Computed values

formula; symmetry; system; theory; remark; result
RbMnSe2; No. 119; -; hybrid DFT (HSE06); -; "electronic density of states near the Fermi level (within about 0.2 eV) 0.233 states/eV per atom; spin polarization around the Fermi energy 100 %; largest atomic spin magnetic moment 4.218 μ_B"
SrPtCuZn; R3m; -; vdW-DF-cx; -; "electronic density of states near the Fermi level (within about 0.2 eV) 0.357 states/eV per atom; mean carrier speed at the Fermi energy 6.237 10⁵ m/s"
Ti2Nb3Ru5; No. 123; -; r2SCAN+SOC; -; electronic density of states near the Fermi level (within about 0.2 eV) 0.878 states/eV per atom
Mo3Ir2Ni; No. 187; -; DFT (r2SCAN); -; "electronic density of states near the Fermi level (within about 0.2 eV) 0.855 states/eV per atom; VRH shear modulus G 108.5 GPa; E_VRH 289.9 GPa; elastic stiffness c11 422.3 GPa; elastic stiffness c12 273.9 GPa; elastic stiffness c13 186.8 GPa"
Ti3Cu; No. 221; -; DFT-PBEsol; -; "electronic density of states near the Fermi level (within about 0.2 eV) 1.680 states/eV per atom; mean carrier speed at the Fermi energy 1.641 10⁵ m/s"
TiNi5Cu2; No. 139; biaxial ε_∥ = -1.6%, (001) plane; GAM; doubtful: the average over energy may be far from the value at the Fermi level itself, and can even change the other way; electronic density of states near the Fermi level (within about 0.2 eV) 0.719 states/eV per atom
Ti3Si; No. 225; -; hybrid DFT (HSE06); -; "electronic density of states near the Fermi level (within about 0.2 eV) 0.321 states/eV per atom; spin polarization around the Fermi energy -28.30 %; VRH shear modulus G 59.70 GPa; E_VRH 156.8 GPa; elastic stiffness c11 185.3 GPa; elastic stiffness c12 117.3 GPa"
B4N2PSb; Cm; -3% biaxial strain in the (100) plane, other dimensions held; GFN1-xTB (tight binding); -; "electronic density of states near the Fermi level (within about 0.2 eV) 0.081 states/eV per atom; strain energy 29.13 meV atom⁻¹; mean in-plane normal stress in the tension-positive convention -15.27 GPa"
Fe2Si; P-3m1; +0.8% uniaxial strain along [0001]; LDA+SOC; -; "electronic density of states near the Fermi level (within about 0.2 eV) 0.700 states/eV per atom; largest atomic spin magnetic moment 2.398 μ_B; maximum on-site orbital magnetic moment (absolute value) 0.049 μ_B"
diniobium carbide (Nb2C); No. 164; -; MS-PBEl; -; "electronic density of states near the Fermi level (within about 0.2 eV) 0.396 states/eV per atom; mean carrier speed at the Fermi energy 3.105 10⁵ m/s"
SrCaNb2O6; No. 123; -; TPSS; -; electronic density of states near the Fermi level (within about 0.2 eV) 0.249 states/eV per atom
Ti3TaC2N2; No. 166; -; DFT (r2SCAN); -; electronic density of states near the Fermi level (within about 0.2 eV) 0.338 states/eV per atom
Co2PtNi; No. 123; -; OFR2; -; "electronic density of states near the Fermi level (within about 0.2 eV) 0.857 states/eV per atom; mean carrier speed at the Fermi energy 3.678 10⁵ m/s; spin polarization around the Fermi energy -60.80 %; largest atomic spin magnetic moment 1.822 μ_B"
Mg2HfAl; P4/mmm; on the lattice of Mg2HfIn; hybrid DFT (HSE06); -; "electronic density of states near the Fermi level (within about 0.2 eV) 0.330 states/eV per atom; mean carrier speed at the Fermi energy 6.632 10⁵ m/s"
Ni2CuSe6; No. 12; uniaxial strain ∥ [010]: +2%; vdW-DF3-opt2; -; electronic density of states near the Fermi level (within about 0.2 eV) 0.560 states/eV per atom
La3AsS; No. 11; -; r2SCAN+SOC; -; electronic density of states near the Fermi level (within about 0.2 eV) 0.872 states/eV per atom
AgPtAu6; No. 139; -; MS0; -; electronic density of states near the Fermi level (within about 0.2 eV) 0.330 states/eV per atom
trigonal barium disilicide; No. 164; biaxial ε_∥ = +1.5%, (11-20) plane; WC; -; "electronic density of states near the Fermi level (within about 0.2 eV) 0.260 states/eV per atom; mean carrier speed at the Fermi energy 5.905 10⁵ m/s"
Cd3PtAu2; P4/mmm; -; DFT (LDA); -; electronic density of states near the Fermi level (within about 0.2 eV) 0.320 states/eV per atom
Ag2Cu5; No. 139; relaxed from I4/mmm; BEEF-vdW; -; electronic density of states near the Fermi level (within about 0.2 eV) 0.286 states/eV per atom
Pb5C3Ge2; No. 156; -; SCAN; -; electronic density of states near the Fermi level (within about 0.2 eV) 0.281 states/eV per atom
KOsO3; No. 221; -; DFT (r2SCAN); -; "electronic density of states near the Fermi level (within about 0.2 eV) 0.581 states/eV per atom; VRH shear modulus G 115.0 GPa; E_VRH 293.4 GPa; elastic stiffness c11 406.5 GPa; elastic stiffness c12 124.7 GPa; elastic stiffness c44 100.3 GPa"
Ba2CuAs2; No. 36; -; DFT (r2SCAN); -; electronic density of states near the Fermi level (within about 0.2 eV) 0.612 states/eV per atom
ordered InAs0.2Sb0.8; No. 160; +4.5% (0001) biaxial strain, out-of-plane dimension fixed; optB88-vdW; -; "electronic density of states near the Fermi level (within about 0.2 eV) 0.097 states/eV per atom; strain energy 37.02 meV atom⁻¹; mean in-plane normal stress in the tension-positive convention 3.308 GPa"